DFT results

## (10-10)-oriented Pb3STe2 surface (space group No. 164), film 7.8 angstroms in thickness
PET-MAD-S 1.6 (machine-learned potential) results
surface energy: 0.37 J m-2

## MgNb2O6 (space group P-421m), (100) surface, 9.5 Å film
HSE06@PBE results
IP: 8.94 eV

## InGaSeTe (space group R3m), sheet, 4 layers
DFT-LDA results
cleavage energy: 0.19 J m-2

## (110)-oriented RuCoAl2 surface (space group No. 225), film 4.1 angstroms in thickness
GGA-PBEsol results
net spin moment: 0.32 μ_B/atom

## Ca2BiNbO6 (space group No. 38), strontium-on-calcium substitution, 1 in every 8 substituted
GGA-PBEsol results
ΔE_sub: 0.00 eV

## GeSi2N4 (space group No. 11)
HSEsol results
calculated width of the largest electronic gap close to E_F: 5.083 eV
calculated energy gap between occupied and unoccupied states: 5.083 eV

## IrSbTe (space group Pca21), (100) surface, 16.0 Å film
r2SCAN meta-GGA results
electron affinity (EA): 4.57 eV

## HfTaNbC3 (space group I4mm), Sn substituting for Nb, 1 in 5
vdW-DF results
remark: doubtful: it includes the strain energy of another functional's geometry
ΔE_sub: 5.74 eV

## GaAl4Sb5 (space group R3m), (11-20) surface, 4.3 Å film
GGA-PBEsol results
IP: 5.09 eV

## (010)-oriented In2Te2S surface (space group No. 8), film 4.3 angstroms in thickness
GGA-PBE results
electron affinity (EA): 3.78 eV

## (110)-oriented pyrite palladium diselenide surface, film 9.0 angstroms in thickness
r2SCAN meta-GGA results
density of states within about 0.2 eV of the Fermi energy: 0.520 states/eV per atom

## (10-10)-oriented dipotassium hexafluorotitanate surface (space group No. 164), film 15.1 angstroms in thickness
GGA-PBE results
IP: 7.39 eV

## (110)-oriented TiMo surface (space group No. 12), film 6.9 angstroms in thickness
GGA-PBE results
remark: doubtful: it includes the strain energy of another functional's geometry
surface energy: 2.34 J m-2

## CoCuSn2 (space group P-3m1)
RPBE results
density of states within about 0.2 eV of the Fermi energy: 0.641 states/eV per atom
mean magnitude of the group velocity on the Fermi surface: 5.373 10⁵ m/s

## KYF4, (11-20) film, about 8 Å thick (on the ordered crystal's own axes), with Na for the outermost K
HSE06@PBE results
calculated bandgap: 8.53 eV

## (11-20)-oriented AlCu surface (space group No. 166), film 8.3 angstroms in thickness
EAM (force field) results
surface energy: 1.43 J m-2